Nb2Cu (space group P4/nmm) | vdW-DF3-opt1 | calculated VBM–CBM gap: 0.00 eV
BaBi2O4 (space group R-3m) | HSE06+D3 | calculated VBM–CBM gap: 3.29 eV
Nb3SeTe8 (space group C2/m), +1.12% shear strain between [100] and [010] | r2SCAN+D3(BJ) | calculated VBM–CBM gap: 0.00 eV
GeS2 (space group I-42d), +1.2% biaxial strain in the (110) plane | mBJ | calculated VBM–CBM gap: 3.64 eV [measured: unstrained GeS2 (phase not stated): band gap 3.4 eV]
YCuIn (space group P6_3/mmc), in the unit cell of ScCuIn | SCAN+rVV10 | calculated VBM–CBM gap: 0.00 eV
Ba5Sb2P2 (space group Cc) | DD-RSH-CAM | calculated VBM–CBM gap: 1.26 eV
MgInBr2Cl (space group P4/mmm) | LAK | calculated VBM–CBM gap: 3.29 eV
Zr3SnO8 (space group P-43m) | evGW0@r2SCAN | calculated VBM–CBM gap: 5.95 eV